First-principles data

DFT (PBEsol) gives Ca3BSbO3 (P63/mmc) a volume of 17.9 Å³ per atom. PET-OMAD-S (machine-learned potential) predicts that BaSrAsBr (R3m) has a lowest optical phonon at the zone centre (negative if imaginary) of 53.70 cm⁻¹, a mean lattice thermal conductivity at 300 K of 0.890 W/(m K), a lattice thermal conductivity across the c axis at 300 K of 1.043 W/(m K), a lattice thermal conductivity along the c axis at 300 K of 0.585 W/(m K) and a mean lattice thermal conductivity at 300 K with a single isotope of each element of 0.892 W/(m K). HISS gives PoCl (C2/m) (+1.5% (001) biaxial strain) a computed smallest direct gap of 1.242 eV. revTPSS gives LiSrZnF6 (P312) (remark: doubtful: a missing or small moment may come from starting with too little spin, or none) a density of states within about 0.2 eV of the Fermi level of 1.028 states/eV per atom.